Calculated properties

AgInTe2 (I-42d) by r2SCAN+rVV10 → net moment 0.00 μB per atom
Sb$_{2}$SeS$_{2}$(0001) (#166) by r2SCAN+rVV10 → surface energy 0.15 J/m²
Ge$_{3}$MoTe$_{3}$O$_{2}$F$_{16}$ (#5) by r2SCAN+D4 → density 4.53 g/cm³, energy above competing phases -1 meV/atom
Ir$_{2}$SnO$_{6}$ (#51) by r²SCAN → energy of formation -1.23 eV per atom
MnMg$_{28}$CuO$_{32}$ (#123) by r2SCAN+U → energy of formation -2.86 eV per atom
lammerite (Cu$_{3}$As$_{2}$O$_{8}$) by r²SCAN → shear modulus 50 GPa, Young's modulus 129 GPa
Zn$_{4}$Ba$_{4}$Ge$_{19}$ (#146), P$_{\mathrm{Ge}}$ by derived from HSE06, and from a hydrogen-like model (on r2SCAN's band mass), and from the study of a defect (r2SCAN, against HSE06's band edges) → formation energy of ionised P at the conduction-band bottom -0.34 eV
W$_{2}$SeS$_{3}$ (#57) by HSE06 → theoretical band gap 1.52 eV
TaSr$_{2}$Na$_{3}$O$_{6}$(103) (#70) by r²SCAN (remark: on (103)) → barrier to splitting gaseous H2 in r2SCAN 0 eV
LiCd4Zn6InS12 (P2/m) by r2SCAN+rVV10 → density 4.31 g/cm³, energy above competing phases 48 meV/atom, cohesive energy 3.25 eV/atom
TiSi$_{6}$B$_{4}$H$_{16}$F$_{24}$ (#5) by r2SCAN+rVV10 → net moment 0.00 μB per atom
ScCo2B2 (I4/mmm), (105) surface, no spin by r²SCAN → work function 3.63 eV
Y5ZrAl3Si6 (Imm2) by r²SCAN → net moment 0.00 μB per atom
Al$_{3}$Co (#194) by r²SCAN → net moment 0.00 μB per atom
Ti$_{3}$Ac$_{4}$O$_{12}$ (#148) by r²SCAN → shear modulus 76 GPa, Young's modulus 197 GPa
SrB$_{2}$O$_{2}$S$_{2}$ (#15) by r²SCAN → energy of formation -1.84 eV per atom
Sr$_{3}$P$_{2}$H$_{4}$ (#12) by HSE06 → theoretical least direct gap 2.58 eV, theoretical band gap with spin-orbit coupling 1.71 eV
BaSnB$_{2}$O$_{6}$ (#148) by derived from HSE06, and from the study of self-trapping (r2SCAN, with the carrier's self-interaction removed), with any spin-orbit correction → theoretical band gap, with any spin-orbit shift, less the depth of the self-trapped electron's level 3.22 eV
V$_{2}$U$_{3}$Li$_{2}$O$_{15}$ (#141) by r²SCAN → energy of formation -2.94 eV per atom
Hg$_{5}$K$_{16}$Te$_{8}$ (#123) by r2SCAN+rVV10 → volume 37.7 Å³ per atom
B$_{37}$N$_{35}$ (#6) by HSE06 → theoretical band gap 2.39 eV
RuNaRb$_{2}$Br$_{6}$ (#87) by r2SCAN+rVV10 → density 4.27 g/cm³, energy above competing phases 36 meV/atom, cohesive energy 3.15 eV/atom
Zn$_{2}$MgRb$_{2}$Si$_{2}$H$_{10}$ (#2) by r²SCAN → bulk modulus 12 GPa
NiWB(013) (#62), spin-restricted by r²SCAN → surface energy 3.35 J/m²